compound & functional & remark & activation energy in the easiest direction minus the bulk value [eV] & Q$_{gb}$,min − Q$_{bulk}$ + E$_{seg}$ [eV] \\
\hline
Cl diffusion along the Σ5 (001) twist grain boundary in fcc Cu & r²SCAN & this method missed its lab check; may depend on the cell's width & -0.52 & -1.46 \\